Calculated properties

| Compound | Space group | System | Theory | Remark | Result |
|---|---|---|---|---|---|
| amorphous GaZnO_x (Ga/Zn = 1/1) | - | Zn atom (bonded to 4 O; 3.65 Å from the defect) at interstitial H (charge -1; as H on metal; nearest metals Ga at 1.6 Å, Zn at 2.4 Å, Ga at 3.0 Å, Ga at 3.2 Å and Zn at 3.3 Å) | HSE06 on r²SCAN geometries | such values missed their lab check; a learned potential made the glass; usually not the lowest form at this charge | quadrupole coupling C_Q of ⁶⁷Zn 21.4 MHz |
| tetragonal copper dialuminide (CuAl2) | I4/mcm, No. 140 | chemical (antisite) disorder, LRO parameter 0.74, ordered = 1, random = 0 | DFT (PBEsol) | - | density of states at the Fermi level 0.33 states/(eV atom); energy above the perfect crystal 0.069 eV/atom |
| gas-phase dissociation AlH2Et⁺ → AlHEt⁺ + H | - | - | ωB97M-V//ωB97X-D3(BJ) | not checked against measurements | dissociation energy at 0 K 1.15 eV |
| reaction GaH3(g) + e⁻ → GaH2⁺(g) + H⁻(g) + e⁻ | - | - | ωB97M-V//ωB97X-D3(BJ) | not checked against measurements | thermochemical threshold energy at 0 K 9.60 eV |
| acidic Si–C hydrolysis (cluster: Si(OH)3-CH3, model for: low-k SiCOH, etchant: aq. H3O⁺) | - | plus 3 explicit H2O, etchant conc. 1 M, proceeding directly with no adduct on a path other than the lowest found | PBE0-D3(BJ)/SMD//B3LYP-D4 | this method missed its lab check; probably too high, as the hydronium must stay beside the bond | Gibbs energy barrier at 25 °C (largest rise from the reactants or any minimum reached first) 183.3 kJ/mol |
| Si(111) with every top Si atom bearing a single H | - | etch step (*Si)SiCl3 + HF(g) + H2O(g) → *SiH + H2O(g) + SiCl3F(g) (HF breaking the last Si-Si back bond, with H2O as the proton's relay), periodic surface cell, 1.15 nm² in area | ωB97M-V//r²SCAN+rVV10 | r2SCAN+rVV10 missed its lab check on barriers; a higher saddle may lie on the way; the saddle covers only a later part of the step | activation barrier (from the adsorbed state) 2.16 eV; transition-state energy (relative to the separated reactants) 1.43 eV |
| non-crystalline In–Ga–Zn oxide with [In]:[Ga]:[Zn] = 1:1:4 | - | O atom (neighbours Ga at 1.92 Å (which has 4 O), Zn at 2.02 Å (4 O), Zn at 2.03 Å (3 O), Zn at 2.10 Å (5 O); 2.88 Å from the defect) at an O vacancy (charge +1; the missing O was bonded to 1 In and 3 Zn; nearest metals Zn at 1.7 Å, Zn at 1.9 Å, In at 2.1 Å, Zn at 2.5 Å and Ga at 3.6 Å) | r2SCAN meta-GGA | a learned potential made the glass; it may ionize in a larger cell; this form is never the stable one in HSE06 | net s spin on the atom (in its PAW sphere) 0.006 electrons; net p spin on the atom (in its PAW sphere) 0.039 electrons |
| VN | P-6m2 | dissolved W, rich limits set by the pure elements or spontaneous vacancies, ignoring other compounds | RPBE on r²SCAN geometries | the same calculation in r2SCAN missed its lab check | equilibrium activation energy of diffusion by V vacancies, from its most stable site (V-rich) 6.93 eV; equilibrium activation energy of diffusion by V vacancies, from its most stable site (N-rich) 4.98 eV |
| protonolysis reaction MoOCl3(g) + HI(g) → MoOCl2I(g) + HCl(g) | - | - | PW6B95-D3(BJ)//ωB97X-D3(BJ) | the same calculation in ωB97M-V missed its lab check on transition metals' reaction enthalpies | reaction enthalpy at 298 K -13.4 kJ/mol |
| HfCd | P4/nmm | r2SCAN structure | HSE06 hybrid DFT | - | ballistic conductance per area (across the (001) plane) 0.349 ×10¹⁵ S/m²; ballistic conductance per area (across the (100) plane) 0.435 ×10¹⁵ S/m²; ballistic conductance per area (across the (110) plane) 0.474 ×10¹⁵ S/m²; ballistic conductance per area (across the (101) plane) 0.436 ×10¹⁵ S/m²; ballistic conductance per area (across the (111) plane) 0.477 ×10¹⁵ S/m² |
| gaseous Sn(NMe2)3 | - | name: tris(dimethylamido)tin | ωB97X-D3(BJ) | - | zero-point energy 6.690 eV |
| the aqueous cleavage of the Ga-Sb bond of GaCl2(H2O)-SbH2 (a cluster model of GaSb) by H3PO4 | - | 3 further explicit waters, etchant at 1 mol/L, direct path with no adduct | ωB97M-V/C-PCM//B3LYP-D4 | this method missed its lab check; a lower path may exist; the metal has fewer neighbors than in many solids, so may react far more easily than its film; the metal may hold too few waters; ωB97M-V's barriers on metals are below measured ones | Gibbs energy barrier at 25 °C (largest rise from the reactants or any minimum reached first, even off the path) 130.7 kJ/mol; log10 of the Eyring rate per bond in s⁻¹ (25 °C, 1 mol/L of etchant) -10.1 |